## SbAlPAs [Pmm2]
PBE results
density of states within about 0.2 eV of the Fermi level: 0.284 states/eV per atom

## CoCu [P3m1], -0.75% biaxial strain in the (0001) plane
r2SCAN results
calculated band gap: 0.00 eV

## InGa2As3 [I-4m2], -1.6% biaxial strain in the (001) plane
GFN1-xTB (tight binding) results
volume: 24.2 Å³ per atom

## MgZn4O5 [R3m], -0.75% biaxial strain in the (0001) plane
PBE results
strain normal to the (0001) plane: 0.516 %

## Ni3Cu3Sn2 [Pmm2], +0.5% uniaxial strain along [001]
PBEsol results
volume: 13.1 Å³ per atom

## CoNi2B3 [Amm2], +2% biaxial strain in the (001) plane
r2SCAN results
density of states within about 0.4 eV of the Fermi level: 0.384 states/eV per atom

## CsCl-type TiRh
PBEsol results
remark: doubtful
mean Fermi velocity: 3.240 10⁵ m/s

## NiRu [P4/mmm], on the lattice of NiFe
PET-OMat-S (machine-learned potential) results
remark: without LO-TO splitting
highest zone-center phonon frequency: 301 cm⁻¹

## CdZnBr4, atomically thin sheet, on the lattice of CdZnCl4
PBEsol+D3(BJ) results
remark: doubtful
mean electron effective mass: 0.48 electron masses

## VHfS2Se2, atomically thin sheet
PBE results
work function: 5.59 eV

## InAlSb2 [Cm], -2% uniaxial strain along [001]
PBEsol results
lattice constant a: 16.74 Å
lattice constant b: 4.494 Å
lattice constant c: 10.46 Å
density: 5.066 g/cm³
mean distance to the nearest neighbour: 2.697 Å
shortest distance from Sb to its first shell of neighbours: 2.645 Å

## Li5AuCl6 [C2/m]
HSE06@PBE results
calculated band gap: 4.36 eV

## BaSrRuHfO6 [F-43m]
PBE results
volume: 13.6 Å³ per atom

## Hf3GeO8 [Pmm2]
PBEsol results
mean electron effective mass: 0.45 electron masses

## ZrTi2PdSi4 [Pm], -3% uniaxial strain along [010]
PBEsol results
volume: 15.4 Å³ per atom

## K2PtH4 [I4/mmm], -2.4% uniaxial strain along [100]
PBEsol results
energy relative to the unstrained cell: 0.776 meV/atom
uniaxial stress, positive in tension: -0.493 GPa